Simulation summary

1. Sn at the Σ13 (510)[001] symmetric tilt grain boundary in bcc Mo, one solute atom per 0.76 nm²: PBEsol (remark: only its sign in r2SCAN was checked against measurements) free-surface minus interface segregation energy per solute atom (Rice-Wang, negative = embrittling), with the most stable site on either fracture surface -1.68 eV